Calculations on Ca$_{4}$Ag$_{3}$Ge in R$\bar{3}$m, rhombohedral (pressure: 3 GPa) with DFT-PBEsol yield a calculated band gap E$_{g}$ of 0.0 eV.
With DFT-PBEsol, we obtain for Mn$_{2}$IrO$_{4}$ in Imma, orthorhombic (ordered Imma structure with 62% unlike-atom pairs) (remark: not the ground state) a calculated band gap E$_{g}$ of 0.0 eV.
Calculations on C$_{6}$I$_{2}$N$_{4}$S$_{2}$ in P2$_{1}$/c, monoclinic (pressure: 6 GPa) with HISS+SOC yield a calculated band gap E$_{g}$ of 0.8 eV.
With DFT-PBEsol, we obtain for SrNi$_{2}$Si$_{2}$ in I4/mmm, tetragonal a calculated band gap E$_{g}$ of 0.0 eV.
Calculations on Ba2HfNbO6 in Fm-3m, no. 225 (+2% biaxial strain parallel to (111)) with TASK yield a calculated band gap E$_{g}$ of 0.0 eV.
Calculations on Ag$_{3}$GeF$_{7}$ in R3m, rhombohedral with DFT-PBEsol yield a calculated band gap E$_{g}$ of 0.6 eV.
Calculations on NaAuSe in P6$_{3}$/mmc, hexagonal with PBEsol+SOC yield a calculated band gap E$_{g}$ of 0.0 eV.
With hybrid DFT (HSE06), we obtain for Fe$_{2}$Co$_{2}$In in R$\bar{3}$m, rhombohedral a calculated band gap E$_{g}$ of 0.0 eV.
Calculations on C$_{6}$H$_{4}$S$_{4}$ in P2$_{1}$/c, monoclinic (pressure: 3 GPa) with HISS yield a calculated band gap E$_{g}$ of 2.2 eV.
With MS1, we obtain for Ca$_{3}$La$_{6}$BC$_{2}$Ge$_{3}$ in C2/m, monoclinic a calculated band gap E$_{g}$ of 0.0 eV.
With r2SCAN+D3(BJ), we obtain for CS2 in Cmce a calculated band gap E$_{g}$ of 3.2 eV.
With DFT-PBEsol, we obtain for Sc$_{6}$ZrNb in Pmm2, orthorhombic a calculated band gap E$_{g}$ of 0.0 eV.